[DD-PBE0 on HSE06 geometries] diamond cubic Si (Fd-3m), Sn on Si's site next to a vacancy of Si, charge -1, spin 1/2, about C2h symmetry, nucleus: Si with 4 Si at 2.35 to 2.36 Å, 3.89 Å from the atom with the most spin, mean of 4 alike (remark: sensitive to the k-mesh; the isotropic part lacks core polarization): isotropic ²⁹Si hyperfine coupling a = -7.80 MHz, axial ²⁹Si hyperfine coupling b (A∥ = a + 2b) = -2.23 MHz